Calculated properties

r2SCAN's bands fitted to HSE06's (with spin-orbit coupling) gives Ag2CdSnS4 (space group Pmn21) (temperature: 600, bands: hse06, doping: 19) a HSE06+SOC band gap of the bands used (negative for band overlap) of 1.41 eV.
r2SCAN predicts that orthorhombic Zr₃ZnO (space group Imma) has a crystal density of 6.88 g/cm^3, a cohesive energy of the solid of 5.50 eV atom⁻¹ and an electronic density of states at the Fermi level N(EF) of 0.867 per eV per atom.
HSEsol, of the electrons alone, at long wavelengths predicts that AgIn3Sb2Te2 (space group P-4m2) has a refractive index anisotropy (Δn) of 0.064 and a refraction index of 3.371.
HSE06 predicts that cubic La₂Pt₂O₇ (space group Fd3̄m) has a calculated smallest direct gap of 2.95 eV, a crystal density of 8.98 g/cm^3 and an energy relative to competing phases of -39 meV atom⁻¹.
r2SCAN gives orthorhombic BaCu₃Ga₂ (space group Cmcm) a crystal density of 7.04 g/cm^3, an energy relative to competing phases of 41 meV atom⁻¹, a cohesive energy of the solid of 3.48 eV atom⁻¹ and an electronic density of states at the Fermi level N(EF) of 0.44 per eV per atom.
r2SCANh predicts that monoclinic ordered Rb₀.₈Na₀.₂TaO₃ (space group Pm) has a net spin moment of 0.00 μB/atom.
r2SCAN+rVV10 gives tetragonal LiSrN (1 0 0) (space group P4₂/mmc) a surface energy of 0.95 J/m2.
r2SCAN+U gives monoclinic Mg₄VO₅ (space group C2/m) (temperature: 300) (remark: without scattering by spins) an average lattice thermal conductivity of the isotopically pure crystal at 300 K (BTE, r2SCAN+U) of 30.30 W/mK, a κL along a at 300 K (BTE, r2SCAN+U) of 27.56 W/mK and a κL along c at 300 K (r2SCAN+U, phonon BTE) of 25.73 W/mK.
HSE06 predicts that rhombohedral CaHgO₂ (space group R3̄m) has an a-axis lattice thermal conductivity at 300 K (BTE, HSE06) of 11.67 W/mK, a HSE06 phonon thermal conductivity in the b direction at 300 K from Boltzmann transport theory of 11.67 W/mK, a c-axis lattice thermal conductivity at 300 K from the Boltzmann transport equation with HSE06 of 18.49 W/mK, a HSE06 BTE mean free path Λ50 at 50% thermal conductivity accumulation at 300 K of 49.9 nm, a mean phonon thermal conductivity κph at 300 K for isotopically pure material (Boltzmann transport, HSE06) of 14.13 W/mK and a τ_4ph⁻¹/τ_tot⁻¹ for heat-carrying phonons at T = 300 K (HSE06, Boltzmann equation) of 5.6 %.
r2SCAN, with independent particles predicts that cubic CaHfNi₂ (space group Fm3̄m) has an optical constant k of the film at 365 nm of 2.33 and a film refractive index at 365 nm of 2.32.
Boltzmann equation in r2SCAN gives monoclinic Ba₅Ga₆O₁₄ (space group P2₁/c) (temperature: 300) an orientation-averaged phonon thermal conductivity at 300 K from r²SCAN Boltzmann transport calculations of 1.40 W/mK, a r2SCAN phonon thermal conductivity κph in the direction of poorest heat conduction at 300 K of 1.11 W/mK, a lattice thermal conductivity anisotropy κ_max/κ_min at 300 K (r2SCAN) of 1.44, a mean fractional phonon linewidth ⟨Γ/ω⟩ at T = 300 K from r²SCAN of 2.7 % and a fraction of the phonon thermal conductivity carried by interband tunneling at 300 K (r2SCAN BTE) of 31.42 %.
r2SCAN gives orthorhombic Ba₂Sc₂O₅ (space group Pbam) a crystal density of 5.24 g/cm^3, an energy relative to competing phases of 18 meV atom⁻¹ and a cohesive energy of the solid of 6.34 eV atom⁻¹.
r2SCAN+rVV10 gives monoclinic Zr₂Se₃ (1 0 1̄) (space group C2/m) a surface energy of 0.65 J/m2.
r2SCAN, from the optical spectrum predicts that ErCu4Cd (space group F-43m) has a ħω_p (Drude) of 4.80 eV.
r2SCAN gives ScAl3N4 (space group Cm) an energy separation to the next conduction band at the CBM of 0.77 eV, a smallest energy separation to the next band among states near the valence band maximum of 0.08 eV, a smallest principal effective mass of holes of 1.88 m_0, a mh* along the heaviest direction of 23.42 m_0, a depth of the highest opposite-spin valence state below the valence band maximum of 0.00 eV and a VB1–VB2 splitting at the VBM of 0.29 eV.
r2SCAN predicts that cubic HfNb₃C₄ (space group Pm3̄m) has a crystal density of 9.09 g/cm^3, an energy relative to competing phases of 13 meV atom⁻¹, a cohesive energy of the solid of 7.76 eV atom⁻¹ and an electronic density of states at the Fermi level N(EF) of 0.31 per eV per atom.
r2SCAN gives orthorhombic NbRu₅ (space group Cmmm) a crystal density of 11.60 g/cm^3, an energy relative to competing phases of 76 meV atom⁻¹, a cohesive energy of the solid of 6.37 eV atom⁻¹ and an electronic density of states at the Fermi level N(EF) of 0.96 per eV per atom.
r2SCAN gives tetragonal NiRh₂Zn₃ (space group P4/mmm) a net spin moment of 0.00 μB/atom.
strained cells' stresses (r2SCAN+rVV10) predicts that Y3GaS6 (space group Cmc21) has an input longitudinal modulus for the AMSET calculation of 117 GPa.
r2SCAN predicts that tetragonal CaSc₄Rh₅ (0 0 1) (space group P4/mmm) has a surface energy of 1.15 J/m2.
the Bethe-Salpeter equation (on r2SCAN's bands) gives alpha-SrSiO3 (space group C2/c) (gap: HSE06) an Eb^BSE (lowest singlet exciton) of 0.892 eV, an energy of the first bright exciton relative to the lowest singlet exciton of 21 meV, an energy of the first non-dark singlet exciton relative to the lowest singlet of 21 meV, a total oscillator strength of the lowest bright exciton of 0.26 per nm³ and an oscillator strength of the first bright exciton along its strongest polarization direction of 0.8 per nm³.
r2SCAN gives tetragonal ordered MgSn₀.₅Ge₀.₅P₂ (space group I4̄) a BTE-calculated LTC along the a axis at 300 K using r2SCAN of 17.55 W/mK, a lattice thermal conductivity along the b axis at 300 K (BTE, r2SCAN) of 17.55 W/mK, a κL,c(300 K) from DFT (r2SCAN) + phonon BTE of 19.20 W/mK, a phonon mean free path at 50% cumulative lattice thermal conductivity at 300 K (BTE, r2SCAN) of 210.3 nm, a r2SCAN-BTE orientationally averaged lattice thermal conductivity at 300 K in the isotopically pure limit of 19.13 W/mK and a Γ_4ph/Γ_total of heat-carrying phonons at 300 K (r2SCAN, BTE) of 6.0 %.
r2SCAN predicts that orthorhombic CsPtTl₄ (space group Pmma) has an atomic volume of 32.0 Å^3/atom.
r2SCAN+rVV10 gives monoclinic BaCu₂Sn₂ (space group C2/m) a heat of formation of -0.40 eV atom⁻¹.